Formula & Symmetry & Functional & Result \\
\hline
PbTiS2 & R-3m & r²SCAN & cell volume per atom 22.4 Å³ per atom \\
trigonal Ta$_3$Fe$_7$NiPt & P3m1 & r²SCAN & heat of formation -0.14 eV/atom \\
trigonal TiMoTe$_3$F & P3m1 & r2SCAN+rVV10 & 5p orbital population per Te atom (occupied states) 4.1; normalized first moment of the occupied Te 5p projected density of states about the VBM -3.28 eV; 2p orbital population per F atom (occupied states) 5.6; normalized first moment of the occupied F 2p projected density of states about the VBM -6.98 eV \\
Sc10Ge3Sb3 & P-62m & r²SCAN & mean ε2 over 800–2500 nm (interband only, no Drude term) 21 \\
triclinic S$_4$Br$_2$O$_{15}$ & P1 & r2SCAN+rVV10 & electron effective mass along the b axis 0.52 mₑ; effective mass m$_n$* for electrons 15° away from the c axis 24 mₑ \\
Sc3HfZr & C2/m & r²SCAN & unscreened free-carrier plasma energy ħω_p 2.52 eV; lowest principal unscreened plasma frequency 2.10 eV; energy of the lowest plasmon mode 14.47 eV; plasmonic quality factor −ε$_1$/ε$_2$ at 633 nm 0.04; opaque-surface solar absorptance α$_{sol}$ 43 %; luminous transmittance of a 10 nm thick film 23 % \\
orthorhombic BaSrCuSi$_3$ & Fmmm & r²SCAN & average Bader charge of Ba 1.22 e; average Bader charge of Sr 1.37 e; average Bader charge of Cu -0.41 e; average Bader charge of Si -0.73 e \\
rhombohedral Yb$_2$(C$_3$H$_2$O$_6$)$_3$·6H$_2$O & R32 & r2SCAN+rVV10 & average Bader charge of Yb 2.31 e; average Bader charge of H 0.65 e; average Bader charge of C 1.55 e; average Bader charge of O -1.26 e \\